| formula | space group | theory | enthalpy of formation [eV atom⁻¹] |
|---|---|---|---|
| Li2CaZrO4 | I-4m2, No. 119 | r2SCAN | -2.98 |